1. amorphous InGaZnO₄ quenched at 3 K/ps, In atom (neighbours O at 2.07, 2.09, 2.10, 2.10 and 2.24 Å; nearest metal Zn at 3.10 Å), defect-free, quenched sample 2: DFT-r2SCAN (remark: not checked against measurements; a learned potential made the glass) initial-state contribution to the In 1s binding energy shift from the average over In atoms in the defect-free film -0.07 eV